{"formula": "ErMoO4Cl", "sg": "C2/m", "case": "Nb on Mo's site, in the growth that favours it most", "xc": "r2SCAN with HSE06 band edges", "remark": "further charges may be stable", "ΔEf(q = -1) with the Fermi energy at the VBM [eV]": 3.55}
{"formula": "MgCoMn3O8", "sg": "#8", "xc": "r2SCAN+U", "heat of formation [eV per atom]": -1.93}
{"formula": "GdPdPtIn", "sg": "P63mc", "xc": "DFT-r2SCAN", "main component Vzz of the EFG tensor at Pt [×10²¹ V/m²]": -4.15, "electric field gradient asymmetry η at the platinum nucleus": 0.00}
{"formula": "Hf4Co2In4Sn", "sg": "#10", "xc": "r2SCAN+SOC", "MAE/V [MJ/m³]": 0.033, "magnetic anisotropy energy (MAE) [meV per magnetic atom]": 0.022}